Simulation summary

r²SCAN gives SnCdCl₆ (P312, no. 149) a c13 of 25.32 GPa, a c33 of 64.81 GPa, a c44 of 15.23 GPa, a Poisson's ratio from the Hill-averaged bulk and shear moduli of 0.310, a longitudinal wave velocity of the polycrystalline aggregate of 3.894 km s⁻¹ and a transverse wave speed cT in a polycrystalline solid of 2.045 km s⁻¹.
r²SCAN gives Pd₅Pt₂ (C2/m, no. 12) (-1% biaxial strain in the (001) plane) a D(E) averaged from about 0.2 eV below to about 0.2 eV above EF of 1.830 states/eV per atom, an E_strain of 1.772 meV atom⁻¹ and an average in-plane stress (tensile positive) of -1.966 GPa.
Experimentally, WCaO4 (I41/a) has a refractive index of 1.92 (scheelite, at 589 nm, mean index). Hartree-Fock predicts that scheelite WCaO₄ has an onset energy of strong light absorption (abs. coeff. 10/μm) of 14.24 eV, a reflectance at 589 nm of 5.697 %, a refractive index at 589 nm of 1.627, an Im(ñ) at 589 nm of 0.000, a refractive index at 193 nm of 1.684 and an Im(ñ) at 193 nm of 0.000.
PET-OMat-S (machine-learned potential) gives GaBAs₂ (R3m, no. 160) a Voigt–Reuss–Hill shear modulus of 52.42 GPa, a Hill-averaged Young's modulus of 130.1 GPa, a c11 of 150.9 GPa, a c12 of 42.68 GPa, a c13 of 44.27 GPa and a c33 of 194.5 GPa.
r²SCAN predicts that CoIrZr₆ (I4/mmm, no. 139) (on the lattice of Ti6IrCo) has a D(E) averaged from about 0.2 eV below to about 0.2 eV above EF of 0.782 states/eV per atom.
r²SCAN predicts that Zn₄Cd₂STe₂Se₃ (Cm, no. 8) has a V/N of 26.0 Å³/atom.
LDA predicts that MnLiCs₂Cl₆ (Fm3̄m, no. 225) has a D(E) averaged from about 0.2 eV below to about 0.2 eV above EF of 0.336 states/eV per atom, a spin polarization around the Fermi energy of 100 % and a largest single-site spin moment (m_max) of 3.585 μ_B.
rev-vdW-DF2 gives Mo₂WSe₄Te₂ (P3m1, no. 156) (+2.4% uniaxial strain along [11-20]) an electron band mass of 0.71 m0.
SCAN+rVV10 predicts that Ga₃InP₂As₂ (P3m1, no. 156) has a V/N of 22.6 Å³/atom.
MS0 gives NiTa₃O₈ (Cm, no. 8) a D(E) averaged from about 0.4 eV below to about 0.4 eV above EF of 0.144 states/eV per atom, a spin polarization around the Fermi energy of -7.84 % and a largest single-site spin moment (m_max) of 1.715 μ_B.
LDA gives ordered W₀.₇₅Mo₀.₂₅Si₂ (Cmmm, no. 65) a D(E) averaged from about 0.4 eV below to about 0.4 eV above EF of 0.130 states/eV per atom.
CHGNet 0.3.0 (machine-learned potential) gives InZr₂N (P6₃/mmc, no. 194) (+0.5% uniaxial strain along [0001]) an E_strain of 0.093 meV atom⁻¹ and an applied uniaxial stress (σ > 0 for tension) of 0.322 GPa.